Crystal	Case	Theory	Surface energy [J/m^2]
L21-AlNi2Ti	(110) surface plane, 8.2 Å film	r²SCAN	1.99